First-principles data

At the BEEF-vdW on rev-vdW-DF2 geometries level, an ordered monolayer of the thiol C12H26S (R-SH → RS* + ½ H2, R = dodecyl) on bare Co(0001) (3.81 molecules per nm², 1 per cell) (remark: not checked against measurements) shows a ΔE_rxn per molecule (vs uncoated surface + gas, negative if favourable) of -1.92 eV and a WF of the uncoated surface of 5.14 eV.